At the AM05 level, VH₄O₂I₂ (C2/m) shows an atomic volume of 18.2 Å^3/atom.